Calculated properties

When a substitutional chlorine impurity (Cl_O) in an amorphous oxide of Ga and Zn in the atomic ratio 1:2 (at an O site originally bonded to Ga at 1.83 Å, Ga at 1.85 Å, Zn at 1.99 Å) is calculated with DD-PBE0 (remark: a learned potential made the glass; not checked against measurements; one site in one model; includes a lasting rearrangement of the glass), the (+/−) thermodynamic transition level below the conduction band edge is -0.26 eV.